First-principles data

Formula & Space group & System & Functional & Remark & Result \\
\hline
rutile titanium dioxide & P42/mnm, No. 136 & F interstitial, in the growth environment that most promotes this defect & r²SCAN with HSE06 band edges & - & formation energy at the VBM for charge state +1 1.17 eV \\
tetragonal Ba3N2OZn & P4/mmm, No. 123 & N vacancy, in the growth environment that most promotes this defect & r²SCAN with HSE06 band edges & further charges may be stable & formation energy at the VBM for charge state +2 -0.73 eV; formation energy at the VBM for charge state +1 -1.02 eV; formation energy at the VBM for charge state 0 0.27 eV \\
monoclinic lanthanum zirconate & C2/m, No. 12 & substitutional Dy on the La site, in the growth environment that most promotes this defect & r²SCAN with HSE06 band edges & - & formation energy at the VBM for charge state 0 0.33 eV \\
BaGeSi3O9 & P-6c2 & Si on Ge's site, in the growth that favours it most & r²SCAN with HSE06 band edges & - & formation energy at the VBM for charge state 0 0.21 eV \\
rhombohedral barium hexafluorogermanate & R-3m, No. 166 & substitutional Al on the Ge site, in the growth environment that most promotes this defect & r²SCAN with HSE06 band edges & further charges may be stable & formation energy at the VBM for charge state 0 0.60 eV \\
B1 barium oxide & - & substitutional Y on the Ba site, in the growth environment that most promotes this defect & r²SCAN with HSE06 band edges & further charges may be stable & formation energy at the VBM for charge state +1 -2.74 eV; formation energy at the VBM for charge state 0 0.58 eV \\
cubic titanium orthosilicate & F-43m, No. 216 & substitutional Nb on the Ti site, in the growth environment that most promotes this defect & r²SCAN with HSE06 band edges & further charges may be stable & formation energy at the VBM for charge state +1 -2.97 eV; formation energy at the VBM for charge state 0 1.63 eV; formation energy at the VBM for charge state -1 7.74 eV \\
orthorhombic BaO7Si2Zn2 & Cmcm, No. 63 & Ba on the Zn site, in the growth environment that most promotes this defect & r²SCAN with HSE06 band edges & - & formation energy at the VBM for charge state +1 1.44 eV; formation energy at the VBM for charge state 0 2.14 eV \\
Ba5P2O2 & Ima2 & O vacancy, site 4a at 0 0 0.4, in the growth that favours it most & r²SCAN+rVV10 with HSE06 band edges & - & formation energy at the VBM for charge state +2 -1.45 eV; formation energy at the VBM for charge state +1 -0.93 eV; formation energy at the VBM for charge state 0 0.56 eV; formation energy at the VBM for charge state -1 2.31 eV \\
monoclinic Ca5O6Sr & C2/m, No. 12 & Ca self-interstitial, in the growth environment that most promotes this defect & r²SCAN with HSE06 band edges & further charges may be stable & formation energy at the VBM for charge state +2 -2.00 eV; formation energy at the VBM for charge state +1 3.07 eV \\
triclinic Bi4O11V2 & P-1, No. 2 & Bi self-interstitial, in the growth environment that most promotes this defect & r²SCAN with HSE06 band edges & further charges may be stable & formation energy at the VBM for charge state +2 -0.80 eV \\
orthorhombic lithium tantalate & Pnma, No. 62 & Li on the Ta site, in the growth environment that most promotes this defect & r²SCAN with HSE06 band edges & further charges may be stable & formation energy at the VBM for charge state 0 5.38 eV; formation energy at the VBM for charge state -1 6.74 eV; formation energy at the VBM for charge state -2 8.61 eV; formation energy at the VBM for charge state -3 10.02 eV; formation energy at the VBM for charge state -4 11.58 eV \\